First-principles data

DFT-r2SCAN predicts that a Zn atom (neighbours O at 1.99, 2.01, 2.03 and 2.08 Å; nearest metal Zn at 2.96 Å; 2.26 Å from the defect) at interstitial H (charge +1; as a hydroxyl; nearest metals Zn at 2.3 Å, Zn at 2.3 Å, Zn at 2.6 Å, In at 2.6 Å and In at 2.8 Å) in amorphous ternary oxide containing indium and zinc in a mole ratio of 1 to 1 (remark: such values missed their lab check; a learned potential made the glass) has a quadrupole coupling C_Q of ⁶⁷Zn of 21.7 MHz and a field-gradient asymmetry η of 0.45.
HSE06 on r2SCAN geometries gives a Zn atom (bonded to 4 O at 1.90 to 2.11 Å) in amorphous ternary oxide containing indium and zinc in a mole ratio of 1 to 2 (defect-free, quenched sample 7) (remark: such values missed their lab check; a learned potential made the glass) a quadrupole coupling C_Q of ⁶⁷Zn of 27.3 MHz.